{"formula": "intermediate 1 in the cleavage of the Si-Si bond of Si(SiH3)(OH)2-SiH3, a cluster model of silicon, by OH⁻ in water", "case": "6 further explicit waters, etchant at 1 mol/L, associative path; at this point: adduct", "xc": "ωB97M-V/SMD//B3LYP-D4", "Si(central)–Si(leaving) Wiberg index": 0.85, "IAO-derived charge of the silicon center [e]": 1.22, "intrinsic atomic orbital (IAO) charge of the departing silicon [e]": 0.24}